Calculated properties

| Compound | Theory | Remark | ΔE‡ for passage through the sheet from the most stable site [eV] |
|---|---|---|---|
| single Nb atom on freestanding 1H-MoTe$_2$ monolayer with one Te vacancy in the top Te layer | HSE06+rVV10 on r2SCAN+rVV10 geometries | not checked against measurements; the top is a crossing of two electronic states; assumes that the spin changes freely; leaving the opening costs more | 3.58 |